{"compound": "the L12 Al3Sc(111) / one sheet of h-BN / L12 Al3Sc(111) junction", "system": "listed from the bottom up, matched at 3:16:3 surface cells, each crystal's close-packed rows turned from the last one's by 30° then 30°, the two leads aligned, taking the sheet's zigzag rows", "method": "r2SCAN+rVV10", "remark": "an idealized interface", "interlayer spacing (between the lower Al3Sc and the h-BN) [Å]": 3.66, "shortest Al-B distance (between the lower Al3Sc and the h-BN) [Å]": 3.65, "shortest Al-N distance (between the lower Al3Sc and the h-BN) [Å]": 3.67, "shortest Sc-B distance (between the lower Al3Sc and the h-BN) [Å]": 3.79, "shortest Sc-N distance (between the lower Al3Sc and the h-BN) [Å]": 3.68}
{"compound": "Si-terminated fluorite CoSi2(111) / 4 atomic planes of hcp Ti(0001) / Si-terminated fluorite CoSi2(111) junction", "system": "listed from the bottom up, matched at 7:12:7 surface cells, strained by up to 1.5%, each crystal's close-packed rows turned from the last one's by 11° then 11°, the two leads aligned", "method": "r2SCAN", "remark": "an idealized interface; a layer is distorted or partly rebuilt", "interlayer spacing (between the lower CoSi2 and the Ti) [Å]": 1.90, "min. interfacial d(Si-Ti) (bottom CoSi2 to Ti layer) [Å]": 2.51, "min. interfacial d(Co-Ti) (bottom CoSi2 to Ti layer) [Å]": 2.68}
{"compound": "the fcc Ir(111) / 7 atomic planes of N-terminated rock-salt TaN(111) / fcc Ir(111) junction", "system": "listed from the bottom up, matched at 4:3:4 surface cells, strained by up to 0.7%, each crystal's close-packed rows turned from the last one's by 30° then 30°, the two leads aligned", "method": "r2SCAN", "remark": "an idealized interface; a layer is distorted or partly rebuilt", "TaN/upper Ir interfacial interlayer spacing [Å]": 2.78, "shortest N-Ir contact at the top Ir-on-TaN interface [Å]": 3.23, "shortest Ta-Ir contact at the top Ir-on-TaN interface [Å]": 2.71}
{"compound": "the fcc Ir(111) / FeB-type TiSi(010) junction", "system": "listed from the bottom up, matched at 15:3 surface cells, strained by up to 1.3%, each crystal's close-packed rows turned from the last one's by 8°", "method": "r2SCAN", "remark": "an idealized interface", "interlayer distance, lower Ir to upper TiSi [Å]": 2.06, "minimum Ir–Si distance across the lower Ir/upper TiSi interface [Å]": 2.31, "minimum Ir–Ti distance across the lower Ir/upper TiSi interface [Å]": 2.35}
{"compound": "CsCl-type RhAl(110) / N-terminated rock-salt TaN(111) (7 atomic planes) / CsCl-type RhAl(110) junction", "system": "listed from the bottom up, matched at 8:12:8 surface cells, strained by up to 2.9%, each crystal's close-packed rows turned from the last one's by 7° then 7°", "method": "r2SCAN", "remark": "an idealized interface; a layer is distorted or partly rebuilt", "interface distance d_int between TaN and the bottom RhAl [Å]": 3.02, "nearest-neighbour Al–N spacing (minimum) between the underlying RhAl and the TaN [Å]": 3.17, "nearest-neighbour Rh–N spacing (minimum) between the underlying RhAl and the TaN [Å]": 3.25}